Computed values

trigonal N2 Ti1 Zr1 (P-3m1) by PBEsol+DMFT -> largest screened d-shell local moment in the paramagnetic phase 0.077 Bohr magnetons, largest instantaneous d-electron local moment 1.409 Bohr magnetons, m*/m_band 1.081
trigonal Cu2 Ga3 (P-3m1), +0.75% uniaxial strain along [0001] by PET-OMAD-S (machine-learned potential) -> ΔE vs. the undeformed cell 0.234 meV atom⁻¹, uniaxial stress (+ tensile, − compressive) 0.649 GPa
monoclinic In4 S1 Se5 (Pm) by r2SCAN (remark: without LO-TO splitting) -> highest Γ-point phonon frequency 335 cm^-1
orthorhombic Al3 As2 Ga1 N2 (Amm2) by vdW-DF2 -> atomic volume 17 Å^3/atom